Simulation summary

1. gas-phase reaction TiCp(NMe2)3 + H2 → TiCpH(NMe2)2 + HNMe2: PBE0-D3(BJ) (remark: not checked against measurements) ΔH(298 K) of reaction 62.7 kJ mol⁻¹, ΔrS(298 K, 1 bar) 54 J/(mol K)
2. gas-phase reaction TeBr2 + H2O → TeBr(OH) + HBr: r²SCAN-D4//PBE0-D3(BJ) (remark: not checked against measurements) ΔH(298 K) of reaction 66.7 kJ mol⁻¹
3. gas-phase reaction V(OMe)4 + NH3 → V(NH2)(OMe)3 + MeOH: ωB97M-V//PBE0-D3(BJ) (remark: not checked against measurements) ΔH(298 K) of reaction 45.8 kJ mol⁻¹, G(products) − G(reactants) at 298 K and 1 bar 39 kJ mol⁻¹, G(products) − G(reactants) at 500 K and 1 bar 33 kJ mol⁻¹, G(products) − G(reactants) at 700 K and 1 bar 25 kJ mol⁻¹
4. gas-phase oxidative addition IrCp + SiH2Cl2 → IrH(SiHCl2)Cp: r²SCAN-D4//ωB97X-D3(BJ) (remark: the same calculation in ωB97M-V missed its lab check on transition metals' reaction enthalpies; strong spin-orbit coupling is left out) molar reaction enthalpy Δ<sub>r</sub>H at T = 298 K -362.3 kJ mol⁻¹
5. SiH<sub>2</sub>Cl<sub>2</sub> + Si<sub>2</sub>Cl<sub>6</sub> → SiHCl<sub>2</sub>SiCl<sub>3</sub> + SiHCl<sub>3</sub> (silylation, gas phase): PW6B95-D3(BJ)//ωB97X-D3(BJ) (remark: not checked against measurements) molar reaction enthalpy Δ<sub>r</sub>H at T = 298 K 1.1 kJ mol⁻¹
6. gas-phase reaction NiCp(NO) → Ni(NO) + Cp: rev-vdW-DF2//PBE0-D3(BJ) (remark: not checked against measurements) enthalpy change for the reaction at 298 K 423.8 kJ mol⁻¹
7. the gas-phase reaction SiI3N(C(CH3)(NCH3))(CH3) → CH3NC(CH3)NCH2 + SiHI3: RPBE//PBE0-D3(BJ) (remark: not checked against measurements) enthalpy change for the reaction at 298 K 141.3 kJ mol⁻¹
8. gas-phase reaction Si2H6 + H2O → SiH2(SiH3)(OH) + H2: ωB97M-V//PBE0-D3(BJ) ΔH(298 K) of reaction -62.9 kJ mol⁻¹, G(products) − G(reactants) at 298 K and 1 bar -59 kJ mol⁻¹, G(products) − G(reactants) at 500 K and 1 bar -57 kJ mol⁻¹, G(products) − G(reactants) at 700 K and 1 bar -56 kJ mol⁻¹